Simulation summary

AgCl6RbSn [P312] by PET-OMat-S (machine-learned potential) (remark: without LO-TO splitting) => top optical phonon 274 cm⁻¹
B6HfTa2 [P6/mmm] by DFT-PBEsol (remark: without LO-TO splitting) => top optical phonon 843 cm⁻¹
Ti2ZrS5Se [P3m1] by r2SCAN+rVV10 (remark: without LO-TO splitting) => top optical phonon 376 cm⁻¹
CrRh3 [Pm-3m] by DFT-r2SCAN (remark: without LO-TO splitting) => top optical phonon 228 cm⁻¹
GePtTa [P21/m], cell parameters taken from VPtGe by PET-OMat-S (machine-learned potential) (remark: without LO-TO splitting) => top optical phonon 271 cm⁻¹
CdMg3O4 [P-4m2] by PET-OMat-S (machine-learned potential) (remark: without LO-TO splitting) => top optical phonon 600 cm⁻¹
HfTiGe2C4 [P3m1] by DFT-HSE06 (remark: without LO-TO splitting) => top optical phonon 775 cm⁻¹
Se4SnTe [C2/m] by r2SCAN+D3(BJ) (remark: without LO-TO splitting) => top optical phonon 243 cm⁻¹
Al3Co2Cu [P4/mmm] by PET-OMat-S (machine-learned potential) (remark: without LO-TO splitting) => top optical phonon 360 cm⁻¹
Ru3Ti2Y [P4/mmm] by PET-OMat-S (machine-learned potential) (remark: without LO-TO splitting) => top optical phonon 337 cm⁻¹
Ga2Pt2Zn [P-3m1] by HSE12s (remark: without LO-TO splitting) => top optical phonon 227 cm⁻¹
MoNbPdZr [F-43m] by MACE-MPA-0 (machine-learned potential) (remark: without LO-TO splitting) => top optical phonon 179 cm⁻¹
Ag2MgSiTe4 [I-4] by DFT-r2SCAN (remark: without LO-TO splitting) => top optical phonon 338 cm⁻¹
InGa2B2As5 [R3m], at 6 GPa by PET-OMat-S (machine-learned potential) (remark: without LO-TO splitting) => top optical phonon 646 cm⁻¹
GeInLa2 [Fm-3m] by DFT-PBEsol (remark: without LO-TO splitting) => top optical phonon 122 cm⁻¹
Ca3Hg2P4 [C2/m], on the lattice of Ca3Zn2P4 by DFT-r2SCAN (remark: doubtful: differences from other cells or methods may come from unequal k-meshes, smearings or other settings; without LO-TO splitting) => top optical phonon 437 cm⁻¹
Al3GaN2P2 [P3m1], +1.5% equibiaxial strain in (0001) by DFT-r2SCAN (remark: without LO-TO splitting) => top optical phonon 713 cm⁻¹
C2SbSiTa4 [P-6m2] by SevenNet-l3i5 (machine-learned potential) (remark: without LO-TO splitting) => top optical phonon 527 cm⁻¹
Co2GaY3 [P4/mmm], -0.75% equibiaxial strain in (001) by DFT-PBEsol (remark: without LO-TO splitting) => top optical phonon 200 cm⁻¹
PbTiF6 [Fm-3m] by DFT-PBEsol (remark: without LO-TO splitting) => top optical phonon 622 cm⁻¹
Ag2PbS4Sr [I222], cell parameters taken from SrAg2GeS4 by DFT-r2SCAN (remark: without LO-TO splitting) => top optical phonon 341 cm⁻¹
PtSi2Ti2 [Immm] by DFT-PBEsol (remark: without LO-TO splitting) => top optical phonon 528 cm⁻¹
CuHfPdPt [I-4m2], +0.8% equibiaxial strain in (001) by MACE-MPA-0 (machine-learned potential) (remark: without LO-TO splitting) => top optical phonon 165 cm⁻¹
HTaTe2 [R3m] by r2SCAN+D3(BJ) (remark: without LO-TO splitting) => top optical phonon 928 cm⁻¹
CoCu5 [P4/mmm] by MACE-MPA-0 (machine-learned potential) (remark: without LO-TO splitting) => top optical phonon 231 cm⁻¹
CaNiSi2 [R-3m] by HISS (remark: without LO-TO splitting) => top optical phonon 351 cm⁻¹
As3Cs2K2Mg4Sb [I4mm], -1.5% equibiaxial strain in (001) by DFT-HSE06 (remark: without LO-TO splitting) => top optical phonon 321 cm⁻¹
Sc3In3GaN7 [R3m], +0.5% biaxial strain in the (0001) plane by DFT-r2SCAN (remark: without LO-TO splitting) => top optical phonon 650 cm⁻¹
CaP2RhRu [I-4m2] by SevenNet-l3i5 (machine-learned potential) (remark: without LO-TO splitting) => top optical phonon 349 cm⁻¹
As2CdP2Sn2Zn [C2], +3% strain along [001], no Poisson relaxation by DFT-PBEsol (remark: without LO-TO splitting) => top optical phonon 310 cm⁻¹
BiPd4Sn [F-43m], cell parameters taken from Ag4SnBi by DFT-HSE06 (remark: without LO-TO splitting) => top optical phonon 189 cm⁻¹
As2S3Sb2Te3 [R-3m] by r2SCAN+D3(BJ) (remark: without LO-TO splitting) => top optical phonon 270 cm⁻¹